Simulation summary

Calculations on a neutral vacant zinc site (site 4 of 5) in Y$_2$NiZn$_7$ in P$\bar{4}$m2 (supercell size: 30 atoms, reference: pure elements) with MACE-MPA-0 (machine-learned potential) yield a defect formation enthalpy ΔH$_f$ of 0.85 eV. Calculations on the (110) face of CoPdAs$_6$ in C2/m (slab thickness = 8.9 Å) with r²SCAN yield a density of states within about 0.2 eV of the Fermi energy of 0.298 states/eV per atom. Calculations on a neutral K-on-Rb antisite in RbKCd2As2 in P-3m1 (24-atom cell, from the pure elements) with PBEsol yield a defect formation enthalpy ΔH$_f$ of 0.00 eV. With PBEsol, we obtain for the (100) face of CaRhBi$_2$ in P4/nmm (slab thickness = 9.0 Å) a surface energy per unit area of 0.64 J m-2.